Within PET-OMAD-S (machine-learned potential), MgCdZn2S4 [P-42m] ((001) in-plane biaxial strain of -2%) is found to have an atomic volume of 21.0 Å3/atom.
Within SevenNet-l3i5 (machine-learned potential), Mg4Pt2GaGe [P-6m2] is found to have a formation energy from the elements of -0.61 eV per atom.
MnZnSn [P4/nmm] was studied in r2SCAN meta-GGA (remark: not the ground state), where its DOS near E_F (about ±0.2 eV) equals 0.479 states/eV per atom, its electron spin polarization in an energy window around E_F equals -36.69 % and its max. atomic spin moment m_s equals 3.723 μB.
Within DFT-LDA, LiAgIn2SeS3 [P1] is found to have a calculated E_gap of 1.04 eV.
Within LC-ωPBE, Zn3HgW2O8 [P1] (+1.2% uniaxial strain along [001]) is found to have a calculated E_g^dir of 6.524 eV.
Within r2SCAN meta-GGA, Mg2Cd4TeSSe4 [C2/m] is found to have a S–neighbour distance averaged over the 6 closest atoms of 2.751 angstrom and a Te–neighbour distance averaged over the 6 closest atoms of 2.959 angstrom.
Within PET-OMat-S (machine-learned potential), CoNi2Al [R-3m] (remark: without LO-TO splitting) is found to have a highest phonon wavenumber at q = 0 (without LO–TO splitting) of 351 cm⁻¹.
Sc4IrPd3 [P4/mmm] was studied in DFT (PBEsol), where its ρ_c (phonon-limited, 300 K) equals 13.16 micro-ohm cm, its λ_ep equals 0.302 and its mean free path l_e of conduction electrons at 300 K equals 8.268 nm.
AlHf4N4 [I4/m] (under 8 GPa pressure) was studied in HSE06 hybrid DFT, where its DOS near E_F (about ±0.2 eV) equals 0.330 states/eV per atom.
Within r2SCAN meta-GGA, In2AlGaSe4 [I-42m] is found to have an atomic volume of 25.8 Å3/atom.
Within r²SCAN+D3(BJ), LiBiOSe [P4/nmm] is found to have a lowest optical phonon frequency at Γ (imaginary shown as negative) of 39.54 cm⁻¹, an average ε_∞ of 7.783 and a static refractive index n(0) averaged over directions of 2.790.
Mg5SSeTe3 [R3m] was studied in r2SCAN meta-GGA, where its formation energy from the elements equals -1.21 eV per atom.
LiVTe2 [P63/mmc] (+2% biaxial strain in (0001), no Poisson relaxation) was studied in r2SCAN meta-GGA (remark: without LO-TO splitting), where its highest phonon wavenumber at q = 0 (without LO–TO splitting) equals 312 cm⁻¹.
Within TPSS, MgTiRuIr [F-43m] is found to have an atomic volume of 14.6 Å3/atom.
Ga3In2Bi5 [I-4m2] was studied in r²SCAN+SOC, where its atomic volume equals 35.1 Å3/atom.
VS2 [P63/mmc] was studied in revTPSS, where its DOS near E_F (about ±0.4 eV) equals 0.490 states/eV per atom, its electron spin polarization in an energy window around E_F equals -9.08 % and its max. atomic spin moment m_s equals 0.763 μB.